First-principles data

When a freestanding ZrO2 thin film with (111) surfaces and 5 cation layers derived from the cubic P-43m structure (at +1.5% biaxial strain, bare, held to its symmetry) is calculated with one-shot HSE06 on r2SCAN+rVV10 orbitals and geometries (remark: not checked against measurements; keeps its phase only while its symmetry is held; the k-mesh can miss a band edge), the E_EA from the bulk CB edge on the high-vacuum-level side of the film is 2.45 eV and the electron affinity E_vac − E_C (bulk E_C, lower of the two faces' vacuum levels) is 2.36 eV.
We ran r2SCAN+rVV10 on a freestanding (001)-oriented brookite (Pbca) TiO2 film 6 cation layers thick (reference cell for hkl: 9.2 × 5.4 × 5.1 Å, adsorbate loading per face: 5 HF per 50 Å²) (remark: not checked against measurements; some molecules are loosely bound and turn easily; sensitive to the arrangement of H; the k-mesh can miss a band edge) and found that its χ (bulk CBM, two-surface average) is 4.98 eV.
We ran r2SCAN+rVV10 on a free-standing (110) film of 8 cation layers cut from monoclinic (P21/c) HfO2 (at +3% biaxial strain, bare) (remark: not checked against measurements; the k-mesh can miss a band edge) and found that its χ (bulk CBM, two-surface average) is 1.60 eV.
When a vacuum-separated Hf0.5Zr0.5O2 (011) slab containing 8 cation layers and constructed from the monoclinic structure (space group P21/c) (38 Å² in-plane cell with alternate Hf and Zr layers, 1 O removed and 1 NH substituted at each of the two surfaces) is calculated with r2SCAN+rVV10 (remark: not checked against measurements; sensitive to the arrangement of H; the k-mesh can miss a band edge), the E_EA from the bulk CB edge on the high-vacuum-level side of the film is 2.11 eV and the electron affinity E_vac − E_C (bulk E_C, lower of the two faces' vacuum levels) is 2.07 eV.
We ran r2SCAN+rVV10 on a free-standing (10-10) film of 8 cation layers cut from α (corundum, R-3c) Al2O3 (indexed on a 4.8 × 4.8 × 13.0 Å cell, bare) (remark: not checked against measurements; the k-mesh can miss a band edge) and found that its χ (bulk CBM, two-surface average) is 0.75 eV.
When a free-standing (210) film of 5 cation layers cut from rock salt (Fm-3m) MgO (bare) is calculated with one-shot HSE06 on r2SCAN+rVV10 orbitals and geometries (remark: not checked against measurements; the k-mesh can miss a band edge), the χ (bulk CBM, two-surface average) is -0.48 eV.
When a free-standing (100) film of 4 cation layers cut from body-centred tetragonal (P42/mnm) GaN (indices defined for lattice constants 5.5, 5.5, 3.2 Å, nothing adsorbed) is calculated with r2SCAN+rVV10 (remark: not checked against measurements; the k-mesh can miss a band edge), the χ (bulk CBM, two-surface average) is 3.65 eV.
We ran r2SCAN+rVV10 on a free-standing (10-10) film of 6 cation layers cut from wurtzite (P63mc) ZnO (2×1 cell, with 2 NH3 taken up on each face per 34 Å² cell) (remark: not checked against measurements; sensitive to the arrangement of H; the k-mesh can miss a band edge) and found that its χ (bulk CBM, two-surface average) is 3.34 eV.